Computed values

| Formula | Symmetry | System | Theory | Remark | Result |
|---|---|---|---|---|---|
| a-InGaO (In:Ga = 1:2) | - | O atom (bonded to 2 In and 1 Ga; 3.43 Å from the defect) at an O vacancy holding one H (charge -1; as H on metal; the missing O was bonded to 2 In and 2 Ga; nearest metals In at 1.8 Å, Ga at 2.0 Å, In at 2.1 Å, Ga at 2.5 Å and Ga at 3.7 Å) | r2SCAN | not checked against measurements; a learned potential made the glass; metals trap two of the electrons, and in HSE06 such forms are almost never as stable as charge +1; without the cell's charged background, about 0.2 eV higher per unit of positive charge; with the core hole its sign may differ | initial-state O 1s binding-energy shift (relative to its element's mean in the defect-free film) 0.24 eV; initial-state O 1s binding-energy shift (relative to the same atom without the defect) -0.04 eV |
| noncentrosymmetric orthorhombic Pca2₁ polymorph of Hf<sub>0.5</sub>Zr<sub>0.5</sub>O<sub>2</sub> | - | (011) film at +1% biaxial strain, one quasi-random Hf16Zr16O64 cell, uniform polarization reversal with oxygen crossing the cation planes, through Pbcm | HSE06 on r2SCAN+rVV10 geometries | not checked against measurements | switching barrier 183.0 meV per formula unit |
| a-InZnO (In:Zn = 1:3) | - | O atom (neighbours Zn at 1.95 Å (which has 4 O), Zn at 2.14 Å (5 O), In at 2.24 Å (5 O), In at 2.27 Å (6 O)), defect-free, quenched sample 6 | HSE06 ΔSCF on r2SCAN geometries | not checked against measurements; a learned potential made the glass | core-level O 1s binding-energy shift (relative to its element's mean in the defect-free film) -0.01 eV |
| rock-salt MgO | - | substitutional Pb on the Mg site, charge +1, spin 1/2, about Oh symmetry, nucleus: Mg with 6 O at 2.06 to 2.16 Å, 3.06 Å from the atom with the most spin, mean of 12 alike | PBEsol on HSE06 geometries | - | quadrupole coupling eQVzz/h of ²⁵Mg 2.21 MHz; net spin on the atom (in its Voronoi cell) -0.001 electrons |
| the reaction CH3OH* → CH3O* + H* on Ir(211) precovered with 1.6 acac per nm² | - | 1.82 nm² cell, acac: acetylacetonate | rev-vdW-DF2 | this method missed its lab check on clean surfaces' barriers; the layer has a lower arrangement that the search missed; the barrier may be too high, as the path starts above the reactants' lowest state; the search may have missed a lower arrangement of the layer; any barrier to entering the layer is left out | energy of the transition state relative to the gas-phase reactant -0.20 eV |
| monolayer PbSnS<sub>2</sub> in the SnS structure, Sn and S on top, Pb and S at the bottom | - | in a form with the polar displacement along the diagonal, on its own relaxed lattice | r2SCAN+rVV10 | not checked against measurements | energy relative to the polar form 7.84 meV per 4-atom cell |
| cubic ZrC | Fm-3m | vacancy-assisted Ni migration, on C's site, paired with a vacancy of C, rich limits set by the pure elements or spontaneous vacancies, ignoring other compounds | RPBE on r2SCAN geometries | the same calculation in r2SCAN missed its lab check; diffusion in real samples may be far faster | activation energy of diffusion with equilibrium vacancies (Zr-rich) 2.29 eV; activation energy of diffusion with equilibrium vacancies (C-rich) 3.17 eV |
| 3-atom Re cluster on hydroxylated α-Al<sub>2</sub>O<sub>3</sub>(0001), with 15.3 bridging OH per nm² | - | unreacted with the surface | rev-vdW-DF2 | the same calculation in r2SCAN+rVV10 missed its lab check; may include a change of the surface itself; the flat form isn't level | energy of the heaped or upright form less the flat-lying form -1.04 eV |
| clean Al(111) | - | ordered monolayer of the sulfonic acid C12H26O3S (R-SO3H → RSO3* + ½ H2, R = dodecyl), 4.15 molecules per nm², 2 per cell | r2SCAN+rVV10 on rev-vdW-DF2 geometries | this kind of calculation missed its lab check; such changes were mostly too negative; a thicker slab binds a little more weakly | change in work function on coating -1.17 eV |
| NH<sub>2</sub>/H-terminated Si(100)-(2×1) (one of each per dimer, all NH<sub>2</sub> on the same side of the dimer row) | - | reaction N-H* + Ti(NMe2)4 → N-Ti(NMe2)3* + HNMe2 (first ligand exchange), 1.18 nm² cell | HSE06-D3(BJ)//r2SCAN+rVV10 | its k-points omit Γ, so the gap may be too wide | lowest unoccupied level of the slab (after the step, with any gaseous product gone, relative to vacuum) -2.40 eV |
| β-Si<sub>3</sub>N<sub>4</sub>(0001) slab carrying 6.0 NH<sub>2</sub> and 6.0 NH per square nanometer | - | recoil ejection of N from the surface, kick along the outward normal to the N atom, which has 3 N-Si bonds to the surface and lies 2.10 Å below the highest atom, 1.50 nm² cell at 0 K, one trajectory after a recoil of 13.11 eV, the departing fragment being the kicked atoms with any ligands that hung on them, less any that have broken away | r2SCAN molecular dynamics | - | force pulling the departing fragment back (at 136.35 fs) 1.22 eV/Å; force pulling the departing fragment back (at 167.79 fs) 0.70 eV/Å; force pulling the departing fragment back (at 197.65 fs) -0.38 eV/Å |
| W(110) with its terrace covered by 0.9 F per nm² | - | etch step *WOF + *F → WOF2(g) (the W is an adatom, and takes F from the terrace), 1.13 nm² cell | rev-vdW-DF2//r2SCAN+rVV10 | not checked against measurements; a structure isn't fully relaxed; its electronic state is in doubt; the open-shell product is less sure | desorption energy of the gaseous product 4.60 eV |
| pre-reaction complex of the gas-phase protolysis NbI<sub>5</sub> + CH<sub>3</sub>CH(CH<sub>3</sub>)OH → Nb(CH<sub>3</sub>CH(CH<sub>3</sub>)O)I4 + HI | - | singlet | r2SCAN-D4//ωB97X-D3(BJ) | not checked against measurements | enthalpy at 298 K relative to the separated reactants -68.5 kJ/mol |
| amorphous In-Zn oxide (In:Zn = 2:1) | - | O atom (bonded to 2 In and 1 Zn; 3.63 Å from the defect) at an O vacancy holding one H (charge -1; as H on metal; the missing O was bonded to 3 In; nearest metals In at 1.7 Å, In at 2.3 Å, In at 2.5 Å, In at 3.0 Å and In at 3.0 Å) | r2SCAN | such values missed their lab check; a learned potential made the glass; the structure isn't a minimum in HSE06; it may ionize in a larger cell; metals trap two of the electrons, and in HSE06 such forms are almost never as stable as charge +1 | quadrupole coupling C_Q of ¹⁷O 5.85 MHz; field-gradient asymmetry η 0.39 |
| aqueous cleavage of the In-O bond of In(OH)2(H2O)-OZn(OH)(H2O)2 (a cluster model of an oxide of In, Ga, Zn or Sn, such as IGZO or ITO) by HF with H3O⁺ | - | 3 further explicit waters, etchant at 1 mol/L, its parts already together, an alternative to the lowest path found, a path on which the metal first binds the new group | PBE0-D3(BJ)/SMD//B3LYP-D4 | this method missed its lab check; the metal has fewer neighbors than in many solids, so may react far more easily than its film; the metal may hold too few waters; ωB97M-V's barriers on metals are below measured ones; forms with a further bridge, which can be much lower, were left out | Gibbs energy barrier at 25 °C (largest rise from the reactants or any minimum reached first) 34.5 kJ/mol |
| vacant O site in amorphous In–La oxide (In:La = 5:1) | - | mean over sites | HISS | a learned potential made the glass; not checked against measurements | lowest single-hop barrier (charge +2, the vacancy moves) 0.33 eV |
| orthorhombic HfSi<sub>2</sub> | Cmcm | unsupported 1.82-nm-thick nanosheet with (001) faces, made, 10 atomic layers, 300 K, current along [100] | r2SCAN | not checked against measurements | ballistic conductance per width (Fermi level shifted by -0.2 eV) 7.70 G₀/nm; ballistic conductance per width (Fermi level shifted by -0.1 eV) 7.47 G₀/nm; ballistic conductance per width (Fermi level shifted by +0.1 eV) 5.10 G₀/nm; ballistic conductance per width (Fermi level shifted by +0.2 eV) 3.76 G₀/nm |
| clean m-HfO<sub>2</sub>(001) | - | C atom (bonded to H, O and 2 C) of intact adsorbed AlMe2(OiPr), coverage 0.95 per nm² | HSE06 ΔSCF on r2SCAN+rVV10 geometries | not checked against measurements; the surface is metastable, as it has a lower form; at best metastable, as a reacted form is lower; a bond of the surface opens | core-level C 1s binding-energy shift (relative to C bonded to H, O and 2 C in gaseous AlMe2(OiPr)) 0.25 eV |
| second intermediate formed when the Si–O bond of the SiO<sub>2</sub> cluster model Si(OH)<sub>2</sub>F–OSi(OH)<sub>3</sub> is cleaved by acid hydrolysis with H<sub>3</sub>O⁺ in water | - | 1 further explicit water, etchant at 1 mol/L, associative path; at this point: adduct | B3LYP-D4/C-PCM | - | Si-O distance (bond to the leaving group) 1.922 Å |
| clean m-ZrO<sub>2</sub>(-111) | - | C atom (bonded to 3 H and Si; one of 3 alike) of intact adsorbed SiHMe3, coverage 0.75 per nm² | HSE06 ΔSCF on r2SCAN+rVV10 geometries | not checked against measurements; at best metastable, as a reacted form is lower | core-level C 1s binding-energy shift (relative to C bonded to 3 H and Si in gaseous SiHMe3) -0.21 eV |
| an O vacancy near the interface of GeO2 on Ge(111) | - | 1.4 Å into the amorphous GeO2 from interface 1, at a site bonded to 2 Ge | HISS | one site in one model; one charge is only metastable; not converged with the cell's size; the same calculation in HSE06 missed its lab check | transition level above valence band of Ge (+2/+1) -0.06 eV; transition level above valence band of Ge (+1/0) -1.43 eV |
| uncharged aqueous species [Zr(C<sub>7</sub>H<sub>5</sub>O<sub>3</sub>)(OH)<sub>3</sub>(H<sub>2</sub>O)<sub>2</sub>] | - | distorted octahedral, singlet, ligand bound by 1 carboxyl O, protonated at phenolic O; ligand, in any protonation state: salicylate | B3LYP-D4/C-PCM with no outer waters | - | bond length from Zr to the ligand's carboxyl O 2.177 Å; shortest bond length from Zr to hydroxide 1.990 Å; longest bond length from Zr to hydroxide 1.999 Å; shortest bond length from Zr to water 2.347 Å; longest bond length from Zr to water 2.357 Å |
| C<sub>2</sub>H<sub>4</sub>/Cu<sub>2</sub>O(111) adsorption system with a bare substrate | - | coverage 0.81 per nm², intact | r2SCAN+rVV10 | - | deformation energy of the surface 0.34 eV; deformation energy of the adsorbate 0.16 eV; interaction energy of the deformed adsorbate and surface -1.95 eV; nonlocal dispersion term of the adsorption energy -0.24 eV; zero-point energy change on adsorption 0.06 eV; highest harmonic wavenumber of the adsorbate 3203 cm-1 |
| clean Rh(111) | - | F atom (in F5W; bonded to W; F-W 1.85 Å; one of 2 alike) of the adsorbed product of the step WF6 → WF5* + F*, coverage 1.01 per nm² | r2SCAN ΔSCF on r2SCAN+rVV10 geometries | not checked against measurements; the product may have lower forms | core-level F 1s binding-energy shift (relative to F bonded to W in gaseous WF6, after adding the adsorbate-free surface's work function) -3.85 eV; initial-state part of the F 1s shift (relative to F bonded to W in gaseous WF6, after adding the adsorbate-free surface's work function) -1.13 eV; final-state (screening) part of the F 1s shift (relative to F bonded to W in gaseous WF6, after adding the adsorbate-free surface's work function) -2.72 eV |